Calculated properties

Crystal, Symmetry, Case, Theory, Remark, Result
clean Si(100)-p(2×2) surface with buckled dimers, -, "etch step SOCl2(g) → Cl (on 1 Si) + SOCl (on 1 Si) (SOCl2 breaking its S-Cl bond), A_cell = 1.18 nm²", r²SCAN+rVV10, not checked against measurements; no saddle was found; the barrier from the intact adsorbed state is unknown, ΔE‡ relative to the initial state of the path 0.00 eV
amorphous phase of In-Ga-Zn-O with 1:3:2 cation stoichiometry, -, "In atom (bonded to 5 O; 2.77 Å from the defect) at interstitial H (charge -1; as a hydroxyl; nearest metals Zn at 2.3 Å, Ga at 2.4 Å, Ga at 2.4 Å, In at 2.8 Å and In at 3.2 Å)", HSE06 on r²SCAN geometries, "such values missed their lab check, which had only other elements; a learned potential made the glass; metals trap two of the electrons, and in HSE06 such forms are almost never as stable as charge +1; includes a lasting rearrangement of the glass", ¹¹⁵In nuclear quadrupole coupling constant (C_Q) 171 MHz
amorphous SiO2 with 4.1 Si-CH3 per nm², -, "O atom (in O4Ru; bonded to Ru, and to Si of the surface) of reacted RuO4 (turned into CH3O4Ru (with CH3 from the slab, on Si)), coverage 0.69 per nm²", HSE06 ΔSCF on r²SCAN+rVV10 geometries, "its lab check passed, but had no case like this; one small patch, and a learned potential made the glass; other products may be lower", "O 1s binding energy (referenced to the vacuum level of the adsorbate-free surface, calibrated to one measured line) 537.01 eV; O 1s binding energy shift relative to the substrate peak -0.27 eV"
amorphous indium zinc oxide with an atomic In:Zn ratio of 1:1, -, "Zn atom (bonded to 4 O; to 5 O without the defect; 2.62 Å from the defect) at interstitial H (charge -1; as a hydroxyl; nearest metals Zn at 2.5 Å, Zn at 2.6 Å, Zn at 2.7 Å, In at 2.8 Å and Zn at 3.0 Å)", HSE06 on r²SCAN geometries, "such values missed their lab check; a learned potential made the glass; it may ionize in a larger cell; metals trap two of the electrons, and in HSE06 such forms are almost never as stable as charge +1; includes a lasting rearrangement of the glass", ⁶⁷Zn NMR quadrupolar coupling parameter C_Q 36.0 MHz
cyclo[CH(SiH₃)CHCHCHCH]* → Cp(ads) + SiH₃* on the Si-terminated (101̄2) surface of TaSi₂, -, -, harmonic transition-state theory on RPBE//rev-vdW-DF2, "an adsorbed state has a lower form, perhaps behind a barrier", base-10 logarithm of the forward reaction rate constant in s⁻¹ at 200 °C 11.2; base-10 logarithm of the forward reaction rate constant in s⁻¹ at 300 °C 11.5; base-10 logarithm of the forward reaction rate constant in s⁻¹ at 400 °C 11.7
gaseous CoCl, -, -, ωB97M-V//ωB97X-D3(BJ), -, ground-state spin degeneracy 2S+1 3
sinoite (N₂OSi₂), -, interstitial argon, DFT-r2SCAN, this charge state isn't settled, "Q_Bader(Ar), q = -2 -0.06 e"
first transition state in the aqueous cleavage of the Hf-O bond of Hf(OH)3-OSi(OH)3 (a cluster model of a silicate of Hf) by H3PO4, -, "3 further explicit waters, etchant at 1 mol/L, a path on which the metal first binds the new group; at this point: Hf-O forms", B3LYP-D4/C-PCM, -, Hf–O distance to the leaving group 2.003 Å; abs(ν_imag) 72 cm^-1; Hf-O distance (forming bond) 3.231 Å; ∠(incoming group···central atom–leaving group) 78 deg
amorphous In-Ga-Zn oxide (In:Ga:Zn = 2:1:1), -, "O atom (bonded to 2 In and 1 Ga; to 2 In and 2 Ga without the defect; 3.31 Å from the defect) at an O vacancy holding one H (charge -1; as H on metal; the missing O was bonded to 1 In, 1 Ga and 1 Zn; nearest metals Zn at 1.9 Å, In at 2.2 Å, Ga at 2.4 Å, Ga at 3.0 Å and Ga at 3.4 Å)", LAK on r²SCAN geometries, "such values missed their lab check; a learned potential made the glass; metals trap two of the electrons, and in HSE06 such forms are almost never as stable as charge +1; includes a lasting rearrangement of the glass", ¹⁷O quadrupolar coupling constant C_Q 3.76 MHz
MoOCl₃ on O-precovered Mo(110) (5.3 O/nm²), -, slab cell with a surface area of 1.12 nm², optB88-vdW//rev-vdW-DF2, the same calculation in rev-vdW-DF2 missed its lab check on clean surfaces; it may split as it lands, "adsorption energy, with more negative values meaning stronger binding -4.21 eV"
an intermediate of the gas-phase ligand exchange Rh(CH2CHCH2)3 + Al(CH3)2Cl → Rh(CH2CHCH2)2Cl + Al(CH2CHCH2)(CH3)2, -, "singlet, with both the old and the new bonds", PW6B95-D3(BJ)//ωB97X-D3(BJ), not checked against measurements, ΔH_298 with respect to the isolated reactants -43.5 kJ/mol
fluorine incorporated in place of oxygen in the amorphous Ga₂O₃ network, -, "O site, originally CN = 3 with r(O–Ga) = 1.83, 1.90, 1.93 Å", DFT-r2SCAN, a learned potential made the glass; not checked against measurements; one site in one model, "energy of reaction of ½F₂ with the oxygen vacancy of charge 0 to give a filled site of charge +1 (Fermi level at the bottom of the conduction band, negative if energetically favourable) -4.11 eV; energy of reaction of ½F₂ with the oxygen vacancy of charge +2 to give a filled site of charge +1 (Fermi level at the bottom of the conduction band, negative if energetically favourable) -5.63 eV"
dissociation of adsorbed CHCHCHC into adsorbed CCHCHC and H on Ir(211), -, -, rev-vdW-DF2, "this method missed its lab check; the barrier may be far too high, as the path may not begin at the reactant's lowest pose", activation energy (E_a) relative to the adsorbed reactant state 0.61 eV
beta-N₄Si₃, P6₃/m, "hydrogen–silicon defect pair (Hᵢ–Si_{N}), charge +1, spin 1/2, on the N site with 3 Si at a mean 1.74 Å, about Cs symmetry, nucleus: N with 3 Si at 1.75 to 1.77 Å, 2.57 Å from the atom with the most spin, mean of 2 alike", DFT-HSE06, this charge is never the stable one, ¹⁴N Fermi contact hyperfine constant 26.8 MHz; axial part b of the ¹⁴N hyperfine interaction (A∥ = a_iso + 2b) 6.41 MHz; quadrupolar coupling constant C_Q for nitrogen-14 -1.86 MHz; η 0.53; site spin magnetisation (Voronoi-cell integration) 0.122 electrons; atomic s spin population ρ_s (PAW sphere) 0.010 electrons
gas-phase DI process e⁻ + SiCl₃(NCO) → 2e⁻ + SiCl₃⁺ + NCO, -, -, CCSD(T)//ωB97X-D3(BJ), not checked against measurements, thermochemical reaction threshold ΔE(0 K) 12.96 eV
monoclinic polymorph of ZrO₂ (space group P21/c), -, "in-plane lattice fixed to the polar phase's (011) plane at -1% biaxial strain, most stable orientation of this phase", r²SCAN+rVV10, -, density 5.673 g/cc; effective frequency of the polar lattice vibrations 315 cm^-1
clean Al(111), -, "reaction RuCp2 → Ru(C5H5)* + C5H5* (dissociative adsorption), in-plane supercell area 1.10 nm²", r²SCAN+rVV10, not checked against measurements, "precursor-state adsorption energy before reaction (negative = bound) -0.55 eV; energy of reaction, from isolated reactants to product -1.37 eV; E(product, best site found) − E(separated reactants) -1.66 eV"
first transition state in the aqueous cleavage of the Si-Cl bond of SiCl2(OH)-Cl by HF, -, "3 further explicit waters, etchant at 1 mol/L, associative path; at this point: Si-F forms and 2 H transfers", B3LYP-D4/C-PCM, -, Si–Cl distance to the leaving group 2.073 Å; abs(ν_imag) 287 cm^-1; Si-F distance (forming bond) 2.275 Å; ∠(incoming group···central atom–leaving group) 82 deg
HfI₄ + CH₃OH → Hf(CH₃O)I₃ + HI (gas-phase protonolysis), -, -, PBE0-D3(BJ)//ωB97X-D3(BJ), the same calculation in ωB97M-V missed its lab check on activation energies, enthalpy barrier at 298 K with respect to the free reactants on the singlet potential energy surface 0.9 kJ/mol
"hydrogenated amorphous silicon nitride (a-SiN:H, 20 at.% H, Si₄₄N₆₂H₂₆ supercell)", -, "reaction Si-H + CH3OH → Si-OCH3 + H2 of one molecule with one Si-H bond, at one Si–H bond of length 1.48 Å chosen for a low saddle-point energy, with nearest neighbours 1 H and 3 N for the attacked atom and 1 Si for the leaving atom", r²SCAN+rVV10, not checked against measurements; the glass is a bond-switching model, pre-reactive complex energy relative to the separated reactants (free molecule and empty glass) -0.86 eV
complex of one oxygen vacancy and 2 additional fluorine atoms near the boundary between an amorphous Al₂O₃ film and bixbyite-phase In₂O₃(001), -, 2.4 Å past interface 1 into the bixbyite In₂O₃, DFT-r2SCAN, one site in one model; not checked against measurements, binding energy (positive if bound) relative to 2 separate atoms of interstitial F 7.2 Å into the bixbyite In2O3 (Fermi level at the VBM of bixbyite In2O3) 1.64 eV; binding energy (positive if bound) relative to 2 separate atoms of interstitial F 7.2 Å into the bixbyite In2O3 (Fermi level at mid-gap of bixbyite In2O3) 3.88 eV; binding energy (positive if bound) relative to 2 separate atoms of interstitial F 7.2 Å into the bixbyite In2O3 (Fermi level at the CBM of bixbyite In2O3) 3.88 eV
amorphous InGaZnO₄ with a low mass density of 5.53 g cm⁻³, -, "O atom (bonded to 1 In and 2 Ga; 3.36 Å from the defect) at interstitial H (charge -1; as H on metal; nearest metals Ga at 1.7 Å, Ga at 2.0 Å, Zn at 2.9 Å, Ga at 2.9 Å and Ga at 3.4 Å)", HSE06 on r²SCAN geometries, such values missed their lab check; a learned potential made the glass; usually not the lowest form at this charge; includes a lasting rearrangement of the glass, ¹⁷O quadrupolar coupling constant C_Q 4.80 MHz
a-HfO₂ slab with 6.7 surface OH per nm², -, "tetrakis(dimethylamido)hafnium adsorbed on a full inhibitor layer of aniline (bound by aniline + OH* → C6H6N* + H2O; 4.2 per nm²), in-plane cell area 1.19 nm²", r²SCAN+rVV10, not checked against measurements; one patch of a glass that a learned potential made, energy change on adsorption of the intact molecule (negative if bound) -0.72 eV
amorphous phase of In-Ga-Zn-O with 1:3:6 cation stoichiometry, -, "O atom (bonded to 3 Zn; 2.57 Å from the defect) at interstitial H (charge -1; as a hydroxyl; nearest metals Zn at 2.4 Å, Zn at 2.4 Å, In at 2.6 Å, Zn at 2.7 Å and Zn at 2.7 Å)", DFT-r2SCAN, "such values missed their lab check; a learned potential made the glass; metals trap two of the electrons, and in HSE06 such forms are almost never as stable as charge +1", ¹⁷O quadrupolar coupling constant C_Q 3.86 MHz; quadrupole asymmetry parameter η 0.71